Computed values

According to DFT (PBEsol), trigonal ZrTiN2 (#156) has a formation energy of -1.91 eV/atom.

According to r2SCAN meta-GGA, orthorhombic Ti3MoCo2Si3 (#38) (-1% biaxial strain in the (001) plane) has a lattice constant a of 3.412 Å, a lattice constant b of 10.66 Å, a lattice constant c of 6.587 Å, a density of 6.124 g/cm³, a mean distance to the nearest neighbour of 2.399 Å and a shortest distance from Co to its first shell of neighbours of 2.262 Å.

According to DFT-LDA, monoclinic C5FeO5 (#15) (at 2 GPa) (remark: doubtful) has a hole mass (harmonic mean over directions) of 5.670 m_e.

According to r2SCAN meta-GGA, orthorhombic MgAl2Te4 (#40) (on the lattice of MgGa2Te4) has an elastic Debye temperature of 202.6 K.